First-principles data

Within DFT-r2SCAN, Li2CdThTe4 (lithium cadmium thorium telluride) (P2/m, monoclinic) is found to have a lowest q = 0 optical phonon frequency ν_opt (minus sign if imaginary) of 30.65 cm⁻¹, a mean clamped-ion dielectric constant of 8.361 and a direction-averaged n(0) of 2.892.
Within AM05, Mg2LaAgF8 (I4/mmm) is found to have a calculated smallest valence-to-conduction band gap at the same k-point of 3.139 eV.
TaNbW2BC (P1, triclinic) was studied in PET-OMat-S (machine-learned potential), where its polycrystalline transverse sound velocity equals 2.802 km/s and its elastic-constant Debye temperature TD equals 391.1 K.
Ag2NiSi (silver nickel silicide) (P6_3/mmc, hexagonal) was studied in DFT-HSE06 (remark: doubtful: it includes the strain energy of another functional's geometry), where its E_f equals 0.05 eV atom⁻¹.
SrClBr (R-3m) (-0.5% biaxial strain in the (11-20) plane) was studied in r2SCAN+D3(BJ)-ATM, where its mean clamped-ion dielectric constant equals 2.938 and its direction-averaged n(0) equals 1.714.
MgBeSe2 (magnesium beryllium selenide) (Cm, monoclinic) was studied in HSE12s, where its calculated electronic band gap equals 3.76 eV.
Within SevenNet-0 (machine-learned potential), LiCuGa2Se4 (lithium copper gallium selenide) (I-4, tetragonal) is found to have a volume per atom of 23.3 Å^3/atom.
CaMgZn2Ga intermetallic (I-4m2, tetragonal) was studied in PET-MAD-S 1.6 (machine-learned potential) (remark: without LO-TO splitting), where its top zone-centre optical mode equals 249 cm⁻¹.